A surface Mo atom (bonded to 2 O and 10 Mo, and to N of the adsorbate; 1.0 Å below the adsorbate-free surface's top heavy atom) beside the adsorbed product of the step SiH3(NiPr2) → SiH3* + NiPr2* on Mo(110) surface with a 1/2 ML (2×1) oxygen overlayer in threefold sites (coverage 0.89 per nm²) was studied in PBEsol ΔSCF on r2SCAN+rVV10 geometries (remark: its lab check passed, but had no case like this; the product may have lower forms), where its Mo 3d5/2 binding energy (referenced to the Fermi level, calibrated to one measured line) equals 228.30 eV and its molybdenum 3d5/2 core-electron binding energy shift (ΔCEBE) from the same level in the substrate equals 0.41 eV.